Calculations on Rh_i in a-SiN:H ([H] = 20 at.%) (total charge 0, sample mean over the set of cells) with DD-PBE0 on r²SCAN geometries (remark: not checked against measurements; the glass is a bond-switching model; the guest binds to a flaw of the glass in some cells) yield a barrier to diffuse 10 Å from its lowest-energy site of 2.28 eV. With PBEsol on r²SCAN geometries, we obtain for an Li-atom interstitial in amorphous SiCN:H film material with hydrogen concentration of 21 at.% (total charge 0, sample mean over the set of cells) (remark: not checked against measurements; the glass is a bond-switching model; charge or spin leaves the guest in some cells; the guest binds to a flaw of the glass in some cells) a barrier to diffuse 10 Å from its lowest-energy site of 1.23 eV. With r²SCAN+rVV10 on r²SCAN geometries, we obtain for Ca interstitial in a-SiO₂ (total charge +2, sample mean over the set of cells) (remark: not checked against measurements; a learned potential made the glass) a barrier to diffuse 10 Å from its lowest-energy site of 1.06 eV. With r2SCAN, we obtain for an extra La atom in amorphous TiO2 (charge +3, mean over cells) (remark: not checked against measurements; a learned potential made the glass; a lower path may be missing) a barrier to diffuse 10 Å from its lowest-energy site of 4.47 eV. With r2SCAN, we obtain for an extra Rh atom in amorphous InGaZnO4 (charge +2, mean over cells) (remark: not checked against measurements; a learned potential made the glass; charge or spin leaves the guest in some cells; a lower path may be missing) a barrier to diffuse 10 Å from its lowest-energy site of 3.02 eV. With r2SCAN, we obtain for Sr interstitial in a-Al₂O₃ (total charge +2, sample mean over the set of cells) (remark: not checked against measurements; a learned potential made the glass; a lower path may be missing) a barrier to diffuse 10 Å from its lowest-energy site of 4.13 eV. With r2SCAN, we obtain for Al interstitial in a-Ta₂O₅ (total charge +3, sample mean over the set of cells) (remark: not checked against measurements; a learned potential made the glass; a lower path may be missing) a barrier to diffuse 10 Å from its lowest-energy site of 2.78 eV. With r2SCAN, we obtain for Bi interstitial in a-Al₂O₃ (total charge +1, sample mean over the set of cells) (remark: not checked against measurements; a learned potential made the glass; a lower path may be missing) a barrier to diffuse 10 Å from its lowest-energy site of 4.55 eV. With HSE06 on r²SCAN geometries, we obtain for an interstitial indium impurity in amorphous hydrogenated carbon (a-C:H, 36% H) (total charge +1, sample mean over the set of cells) (remark: not checked against measurements; the glass is a bond-switching model) a barrier to diffuse 10 Å from its lowest-energy site of 1.74 eV. Calculations on Mg interstitial in a-SiO₂ (total charge +2, sample mean over the set of cells) with r2SCAN (remark: not checked against measurements; a learned potential made the glass) yield a barrier to diffuse 10 Å from its lowest-energy site of 1.30 eV. With HSE06 on r²SCAN geometries, we obtain for an extra Ga atom in porous organosilicate glass (SiCOH) with two methyl groups to three Si (charge +1, mean over cells) (remark: not checked against measurements; the glass is a bond-switching model) a barrier to diffuse 10 Å from its lowest-energy site of 0.45 eV. Calculations on a single Na impurity atom in fluorosilicate glass (FSG) (SiOF) with 7% F (total charge +1, sample mean over the set of cells) with PBEsol on r²SCAN geometries (remark: not checked against measurements; the glass is a bond-switching model) yield a barrier to diffuse 10 Å from its lowest-energy site of 0.43 eV.